Electron carriers in Cl1 In1 O3 Te1 (space group P2₁/c) was studied in r2SCAN + SOC, where its peak τ-scaled power factor σS²/τ at 300 K under the constraint abs(S) ≥ 100 μV K⁻¹ equals 13 ×10¹⁰ W/(m K² s).

Within HSE06 + SOC, electron carriers in α-BaAl₂Ge₂ is found to have a maximum power factor per unit relaxation time (PF/τ) at 300 K of 3.9 ×10¹⁰ W/(m K² s), a maximum power factor per unit relaxation time (PF/τ) at 600 K of 12 ×10¹⁰ W/(m K² s) and a maximum power factor per unit relaxation time (PF/τ) at 900 K of 20 ×10¹⁰ W/(m K² s).

monoclinic double perovskite Sr₂CoWO₆ was studied in r2SCAN+U, where its calculated direct band gap equals 2.64 eV and its calculated Eg^SOC equals 2.61 eV.

Within r2SCAN + SOC, electron carriers in scheelite-type SmVO₄ is found to have a maximum power factor per unit relaxation time (PF/τ) at 300 K of 24 ×10¹⁰ W/(m K² s), a maximum power factor per unit relaxation time (PF/τ) at 600 K of 35 ×10¹⁰ W/(m K² s) and a maximum power factor per unit relaxation time (PF/τ) at 900 K of 35 ×10¹⁰ W/(m K² s).

Electron carriers in chalcopyrite ZnSnAs₂ (space group I-42d) was studied in HSE06 + SOC, where its thermopower at 900 K for a doping level of 1e+18 cm⁻³ equals -286 μV/K, its thermopower at 900 K for a doping level of 1e+19 cm⁻³ equals -151 μV/K and its thermopower at 900 K for a doping level of 1e+20 cm⁻³ equals -149 μV/K.

Within r2SCAN+U, Cr1 Ge1 O6 Sb1 (space group P4₂nm) (at 300 K) is found to have a cubic-to-harmonic force ratio in percent at classical thermal displacements of 12, a four-phonon percentage of the total scattering rate of heat-carrying phonons of 2 and a Wigner coherence term as a percentage of total κL of 1.

Within r2SCAN and r2SCAN+rVV10, Rb3PbCl5 (space group Pnma) is found to have an ε(0) of 8.4.

Within DFT-r2SCAN, strontium tin oxide (Sr₂SnO₄) (space group Cmce) is found to have a frequency of the strongest IR mode of 276 cm-1, an infrared intensity IIR of the strongest IR-active phonon of 835 km/mol, a summed IR intensity ΣI_IR of 4673 km/mol and a max. polar LO freq. of 742 cm-1.

Within r2SCAN+rVV10, strontium calcium zinc antimonide (SrCaZnSb₂) (space group Cmc2₁) is found to have a largest phonon frequency in the Brillouin zone of 243 cm-1, a mean phonon frequency of 122 cm-1, a Debye temperature from the first moment of the phonon density of states of 234 K, a largest frequency gap in the phonon band structure of 0 cm-1, a vibrational energy at 0 K of 22.7 meV/atom and an isochoric specific heat capacity (298 K) of 0.276 J/(g K).

Ba5As2O2 (space group Ima2) was studied in r2SCAN and r2SCAN+rVV10 (remark: signs depend on the cell's orientation), where its ionic contribution to the Pockels coefficient r23 equals 3.39 pm/V, its ionic contribution to the Pockels coefficient r51 equals 3.10 pm/V, its ionic contribution to the Pockels coefficient r33 equals 1.48 pm/V, its ionic contribution to the Pockels coefficient r42 equals 0.64 pm/V and its ionic contribution to the Pockels coefficient r13 equals 1.54 pm/V.

D03 Cu₃Al was studied in DFT-r2SCAN, where its electron-phonon resistivity at 300 K equals 4.4 micro-ohm cm.

silver manganese tin sulfide (Ag₂MnSnS₄) (space group I-4) was studied in r2SCAN and HSE06, where its piezoelectric stress coefficient e33 maximized over crystal orientation equals 0.34 C m⁻², its maximum d33 over all directions equals 8.8 pC/N, its largest shear piezoelectric strain coefficient equals 18.2 pC/N, its magnitude of dh equals 0.0 pC/N, its maximum longitudinal piezoelectric voltage coefficient equals 110 mV m/N and its max. coupling kt² equals 1.8 %.

Ni1 P4 Si3 (space group I-42m) was studied in DFT-r2SCAN, where its high-frequency relative permittivity equals 16.0, its ionic dielectric constant ε_ion equals 2.72, its refractive index (RI) equals 4.00, its double refraction equals 0.121, its R (below Eg) equals 0.360 and its electronic contribution to the polarizability equals 27.6 Å³ per formula unit.

calcium niobium oxide (Ca₂Nb₂O₇) (space group P2₁) (at 300 K) was studied in DFT-r2SCAN, where its lattice thermal conductivity κL equals 2.4 W/m-K, its lattice thermal conductivity κl in the absence of isotopic disorder equals 2.4 W/m-K, its lattice thermal conductivity κL for 100 nm grains equals 2.0 W/m-K, its lattice heat diffusivity equals 0.95 mm²/s, its constant-volume volumetric heat capacity ρc_v equals 2.52 MJ/(m³ K) and its heat-capacity-weighted anharmonic phonon linewidth as a percentage of frequency equals 2.9.

Within r2SCAN + SOC, electron carriers in Ag2 Ba1 Ge1 S1 Se3 (space group P1) (remark: The undoped crystal's own electrons and holes change the coefficient by 10 μV/K or more up to 10¹⁹ per cm³ at 900 K, and the second set's often at heavier doping and lower temperature too. Those values hang on the gap, and on giving electrons and holes the same relaxation time. r2SCAN usually makes a gap too narrow. HSE06 gives these bands a gap of 1.13 eV) is found to have a thermopower at 300 K for a doping level of 1e+18 cm⁻³ of -417 μV/K, a thermopower at 300 K for a doping level of 1e+19 cm⁻³ of -229 μV/K, a thermopower at 300 K for a doping level of 1e+20 cm⁻³ of -82 μV/K and a thermopower at 300 K for a doping level of 1e+21 cm⁻³ of -36 μV/K.

Within HSE06 + SOC, electrons in In3GaO6 (space group R-3) is found to have a thermopower at 900 K for a doping level of 1e+18 cm⁻³ of -448 μV/K, a thermopower at 900 K for a doping level of 1e+19 cm⁻³ of -255 μV/K and a thermopower at 900 K for a doping level of 1e+20 cm⁻³ of -95 μV/K.

Within DFT-HSE06, barium gallium oxide (BaGa₂O₄) (space group Ama2) is found to have a high-frequency relative permittivity of 3.08, a refractive index (RI) of 1.75, a double refraction of 0.023, a R (below Eg) of 0.075 and an electronic contribution to the polarizability of 10.8 Å³ per formula unit.

Within r2SCAN+U, magnesium vanadium oxide (MgVO₂) (space group R-3m) is found to have an rms atomic displacement of magnesium per Cartesian direction at 298 K of 0.063 Å, an rms atomic displacement of vanadium per Cartesian direction at 298 K of 0.057 Å and an rms atomic displacement of oxygen per Cartesian direction at 298 K of 0.064 Å.

Within DFT-r2SCAN, Li2Sr6Cr2ON8 (space group P-1) is found to have an average second-order on-site IFC of Li atoms of 85 N/m, an average second-order on-site IFC of Sr atoms of 115 N/m, an average second-order on-site IFC of Cr atoms of 742 N/m, an average second-order on-site IFC of O atoms of 105 N/m and an average second-order on-site IFC of N atoms of 219 N/m.

calcium magnesium sulfide (CaMg₄S₅) (space group C2/m) was studied in DFT-r2SCAN, where its max. polar LO freq. equals 400 cm-1.

Electrons in BaCa2As2 (space group P-3m1) was studied in HSE06 + SOC, where its thermopower at 600 K for a doping level of 1e+18 cm⁻³ equals -616 μV/K, its thermopower at 600 K for a doping level of 1e+19 cm⁻³ equals -418 μV/K, its thermopower at 600 K for a doping level of 1e+20 cm⁻³ equals -226 μV/K and its thermopower at 600 K for a doping level of 1e+21 cm⁻³ equals -76 μV/K.

ordered Mg₀.₅Hg₀.₅SiP₂ (space group I-4) was studied in DFT-r2SCAN (remark: signs depend on the cell's orientation), where its nonlinear optical coefficient d14 equals -74.7 pm/V and its nonlinear optical coefficient d31 equals 2.57 pm/V.

Within DFT-r2SCAN, calcium magnesium fluoride (CaMg₂F₆) (space group C2/m) (at 300 K) is found to have a cubic-to-harmonic force ratio in percent at classical thermal displacements of 19, a four-phonon percentage of the total scattering rate of heat-carrying phonons of 13 and a Wigner coherence term as a percentage of total κL of 11.

Within DFT-r2SCAN, Cu2 S2 Si1 Te2 Zn1 (space group C2) (remark: signs depend on the cell's orientation) is found to have a Pockels coefficient r32 of 2.21 pm/V, a Pockels coefficient r63 of 2.01 pm/V, a Pockels coefficient r52 of 1.98 pm/V, a Pockels coefficient r43 of 1.95 pm/V, a Pockels coefficient r41 of 1.89 pm/V and a Pockels coefficient r22 of 1.69 pm/V.